Simulation summary

Al1 Ga1 P1 Sb1 (P3m1)
functional: LDA
remark: without LO-TO splitting
highest-frequency Γ mode without LO–TO splitting: 423 cm⁻¹

Ti3Nb2V2N7 (R3m), at 10 GPa
functional: LAK
near-Fermi-level density of states (DOS, window half-width ≈ 0.4 eV): 0.540 states/eV per atom

Au3 Cu1 Ir4 Ni2 Pt6 (P1), under an applied pressure of 3 GPa
functional: PBEsol
mean atomic volume: 14.3 Å^3/atom

Mn2 Nb1 Te6 (C2/m)
functional: optB88-vdW
net spin moment: 0.46 μ_B/atom

C10H8BrNO2S (P-1)
functional: r2SCAN+D3(BJ)
average electron effective mass: 1.63 m₀

B2 In1 N3 (P6_3/m)
functional: r2SCAN+rVV10
remark: doubtful
harmonic mean of the directional hole effective masses: 1.641 m₀

BaTi2O5 (Pnma)
functional: PBEsol
average electron effective mass: 1.81 m₀

Hg4 Mg1 S1 Te4 (I-4m2)
functional: BLYP
remark: doubtful: it includes the strain energy of another functional's geometry
formation energy from the elements: -0.17 eV atom⁻¹

Ag1 As2 In3 Te2 (P-4m2)
functional: PET-OMat-S (machine-learned potential)
C44: 24.19 GPa
ν_VRH: 0.308
polycrystalline P-wave velocity: 3.450 km s⁻¹
transverse wave speed cT in a polycrystalline solid: 1.816 km s⁻¹
ΘD (elastic): 189.9 K

C12H4F4Cl2O2 (P-1)
functional: LDA
calculated band gap Eg: 1.06 eV

La1 O4 Y2 (Cmcm), +1.5% equibiaxial strain in (001)
functional: r2SCAN+SOC
calculated band gap Eg: 0.00 eV

Hf1 O6 Si2 (C222), under an applied pressure of 20 GPa
functional: PBEsol
mean atomic volume: 10.2 Å^3/atom

Cu1 Ga1 Pd2 (P4/mmm), +0.8% equibiaxial strain in (001)
functional: PET-OMat-S (machine-learned potential)
E(ε) − E(0): 0.782 meV atom⁻¹
average in-plane stress (σxx + σyy)/2 (tensile > 0): 1.073 GPa

Pb2HfZrF12 (C222)
functional: HSE06
calculated direct band gap: 6.545 eV

Al1 Ga2 N2 Sb1 (P6_3mc)
functional: rev-vdW-DF2
calculated band gap Eg: 0.00 eV

Mo1 Nb2 Se8 W1 (Pm), -2% equibiaxial strain in (001)
functional: r2SCAN+D3(BJ)
lattice constant a: 5.743 angstrom
b-axis lattice constant: 3.316 angstrom
c lattice constant: 13.05 angstrom
theoretical density: 7.410 g/cc
d_min(W–first shell): 2.524 angstrom
longest W bond length in the first coordination shell: 2.531 angstrom

F3 Ni1 (Pm-3m), in the unit cell of TiF3
functional: r2SCAN
net spin moment: 0.35 μ_B/atom

B4 Co3 Fe1 (Pmm2)
functional: MACE-MPA-0 (machine-learned potential)
bulk modulus: 246 GPa

Ba3 Ge1 Te4 (P4/mmm)
functional: WC
harmonic mean of the directional hole effective masses: 0.437 m₀

pyrite-type SiN2, +2.4% uniaxial strain parallel to [001]
functional: r2SCAN+rVV10
harmonic mean of the directional hole effective masses: 0.699 m₀

V2Sn2S5Se3 (Pm)
functional: rev-vdW-DF2
mean atomic volume: 21.4 Å^3/atom

Mg1 O3 Ti1 (R32), R32 ordering, 12% unlike pairs
functional: r2SCAN
harmonic mean of the directional hole effective masses: 1.671 m₀
total energy minus that of the R-3 configuration in which 25% of pairs are unlike: 188.2 meV atom⁻¹

Cd3 S4 Se2 Zn3 (C2/m)
functional: PBEsol+D3
formation energy from the elements: -0.67 eV atom⁻¹

Al4GeSb2Se (I-42m)
functional: HSE06
calculated band gap Eg: 1.38 eV